Calculated properties

formula, space group, system, method, remark, r2SCAN+U direction-averaged lattice thermal conductivity κL at 300 K [W/m·K], "κ_lat along the lowest-conductivity axis (T = 300 K, BTE, r²SCAN+U) [W/m·K]", "lattice thermal conductivity anisotropy κ_max/κ_min at 300 K (r2SCAN+U, BTE)"
LaMoO₃, "Pnma, No. 62", temperature: 300, Boltzmann equation in r²SCAN+U, without scattering by spins, 5.26, 5.06, 1.07